Simulation summary

Formula; Symmetry; Theory; Remark; Energy relative to the F222 structure [meV/atom]
PbSn; Pm-3m; GGA-PBEsol; doubtful; -19.52